Computed values

Within r2SCAN, Al₃GaIr₂ [Pmc2₁] is found to have an electrons per atom (filled shells, Al 3p) of 2.1 and a band centre from the Fermi level (filled shells, Al 3p) of -4.41 eV.

Within r2SCAN, Ti6Nb5Pt [Immm] is found to have an electrons per atom (filled shells, Ti 3d) of 2.8, a band centre from the Fermi level (filled shells, Ti 3d) of -1.35 eV, an electrons per atom (filled shells, Nb 4d) of 4.5, a band centre from the Fermi level (filled shells, Nb 4d) of -1.56 eV, an electrons per atom (filled shells, Pt 5d) of 8.8 and a band centre from the Fermi level (filled shells, Pt 5d) of -4.26 eV.

SnV₅P₆O₂₄ [P1] was studied in r2SCAN+U, where its states at the Fermi level per eV per atom of its element (Sn 5s) equals 0.001, its states at the Fermi level per eV per atom of its element (Sn 5p) equals 0.006, its states at the Fermi level per eV per atom of its element (V 3d) equals 1.40, its states at the Fermi level per eV per atom of its element (P 3p) equals 0.008 and its states at the Fermi level per eV per atom of its element (O 2p) equals 0.043.

Within r2SCAN, ZrTiFe [Imma] is found to have an elastic constant (C44) of 61.9 GPa, an elastic constant (C55) of 35.1 GPa and an elastic constant (C66) of 54.9 GPa.

Within r2SCAN+rVV10, YRbGeSe₃ [P2₁/m] is found to have a theoretical band gap of 1.2 eV.

Within r2SCAN, CaPd2F11 [I4/mcm] is found to have a magnetisation of 0.059 T and a spin polarisation at Fermi level of -94 %.

Within r2SCAN+rVV10 shifted to the HSE06 gap, CsInTe2 [C2/c] is found to have a refractive index at long wavelengths of 2.39, an electronic permittivity of 5.69, a refractive index at 589 nm of 2.65, a birefringence at long wavelengths of 0.048, a birefringence at 589 nm of 0.140 and an onset of direct absorption at 1 per μm of 2.40 eV.

Zn₃IrSr₂ [Fmmm] was studied in r2SCAN, where its colour CIELAB (L*) equals 75, its colour CIELAB (a*) equals -2, its colour CIELAB (b*) equals -4 and its colour CIELAB (C*) equals 5.